Formula & Symmetry & Theory & Effective mass of electrons [m0] \\
\hline
Fr$_{2}$NbSCl$_{5}$ & I4mm & r²SCAN+rVV10 & 2.60 \\
C$_{22}$H$_{34}$Cu$_{2}$I$_{2}$O$_{4}$S$_{4}$ & C2/m & r²SCAN+rVV10 & 6.20 \\
CaZr(AsO$_{4}$)$_{2}$ & C2/m & r2SCAN & 0.98 \\
hexagonal AlMnLa$_3$Se$_7$ & P6$_3$ & r²SCAN+rVV10 & 5.40 \\
CsHgScCl$_{6}$ & P312 & r²SCAN+rVV10 & 1.40 \\
Na$_{3}$CoPd$_{3}$O$_{8}$ & C2/m & r²SCAN+U & 1.20 \\
Ac$_{3}$Nb$_{2}$N$_{5}$S$_{2}$ & I4/mmm & r2SCAN & 0.17 \\
Rb$_{2}$NiF$_{6}$ & Fm-3m & r²SCAN+U & 5.20 \\